* amorphous phase of In-Ga-Zn-O with 1:3:2 cation stoichiometry, O atom (bonded to 1 In and 2 Ga; 3.51 Å from the defect) at interstitial H (charge +1; as a hydroxyl; nearest metals Ga at 2.5 Å, In at 2.6 Å, Zn at 2.7 Å, Ga at 2.9 Å and Ga at 3.3 Å): LAK on r2SCAN geometries (remark: such values missed their lab check; a learned potential made the glass) ¹⁷O QCC (C_Q) 5.10 MHz
* a-SiO2 (4.1 OH/nm²), band of the O-H stretch of hydrogen-bonded OH bonded to Si (the higher in wavenumber of 2 such; one mode per cell) at the reacting site before the step O-H* + SiMe2(NMe2)2 → O-SiMe(NMe2)2* + CH4, 1.5 nm² per periodic cell: rev-vdW-DF2 (remark: one small patch, and a learned potential made the glass) mean internuclear distance r of the bonds taking part in the stretch 0.985 Å
* molybdenum in No. 229, F_i diffusion, F in 5-fold Mo coordination at the rate-determining saddle point for three-dimensional diffusion: r²SCAN lower vibrational energy ħω of F perpendicular to the migration path (host atoms fixed) 51 meV, ħω of F (stiffer of two modes perpendicular to the path, fixed host) 80 meV
* Nb1 Re1 Si1 in No. 189, relaxed using the r2SCAN functional: PBEsol ⟨vF⟩ 2.84 ×10⁵ m/s